Task: estimate the r2SCAN+U result for CsLiPuO3 [P21/m].
Answer: magnetic moment 0.67 μB/atom

Q: What does r2SCAN give for Al2GaIr2CoTi3 [Amm2]?
A: The magnetic moment is 0.00 μB/atom.

Q: What does r2SCAN give for La2ScSn2 [Immm]?
A: The magnetic moment is 0.00 μB/atom.

Task: estimate the r2SCAN+U result for Ti5Mn3Ca3Sr5O24 [P1].
Answer: magnetic moment 0.07 μB/atom

Q: What does r2SCAN+U+rVV10 give for FeAuCl5 [P-1]?
A: The magnetic moment is 0.00 μB/atom.

Task: estimate the r2SCAN+rVV10 result for SnEu2LaN [P4/mmm].
Answer: magnetic moment 2.80 μB/atom

Task: estimate the r2SCAN result for Fe3MnB4 [Pm].
Answer: magnetic moment 1.07 μB/atom

Task: estimate the r2SCAN result for Al11Nb4Ti9 [Cmmm].
Answer: magnetic moment 0.09 μB/atom

Q: What does r2SCAN give for W2AgBaO8 [P-1]?
A: The magnetic moment is 0.00 μB/atom.

Task: estimate the r2SCAN result for Cr3Pd12Zn [P4/mmm].
Answer: magnetic moment 0.00 μB/atom

Task: estimate the r2SCAN+U result for RbBaCrF6 [Imma].
Answer: magnetic moment 0.33 μB/atom

Task: estimate the r2SCAN+rVV10 result for HfU2K2Te6 [C2/m].
Answer: magnetic moment 0.55 μB/atom